Computed values

We ran r2SCAN meta-GGA on KHgCl$_3$ (space group Pm$\bar{3}$m) and found that its density of electronic states g(E) within roughly 0.2 eV on either side of the Fermi level is 0.096 states/eV per atom, its G$_{Hill}$ is 10.75 GPa, its E$_{VRH}$ is 29.19 GPa, its elastic constant C$_{11}$ is 56.14 GPa, its elastic constant C$_{12}$ is 23.08 GPa and its elastic constant C$_{44}$ is 8.01 GPa.

We ran rVV10 on IrSi$_4$O$_{10}$ (space group P4/ncc) (remark: doubtful) and found that its conduction-band effective mass is 5.01 m₀.

We ran r2SCAN+D3(BJ) on titanium disulphide (space group P6$_3$/mmc) and found that its density of electronic states g(E) within roughly 0.2 eV on either side of the Fermi level is 0.227 states/eV per atom, its G$_{Hill}$ is 23.29 GPa, its E$_{VRH}$ is 59.84 GPa, its relative energy vs. the C2/m polymorph is -33.64 meV atom⁻¹ and its VRH Poisson's ratio is 0.285.

We ran HSE06 hybrid DFT on Ni2In-type SrF2 (space group P63/mmc) (at 3 GPa) and found that its a-axis lattice constant is 4.107 Å, its lattice parameter c is 5.639 Å, its density ρ is 5.064 g/cc, its average nearest-neighbour interatomic distance is 2.500 Å, its distance from strontium to the closest atom in its first coordination shell is 2.371 Å and its longest Sr–X distance (X = first-shell neighbor) is 2.371 Å. As measured, SrF2 (fluorite, Fm-3m) at ambient pressure has a density of 4.24 g/cm³.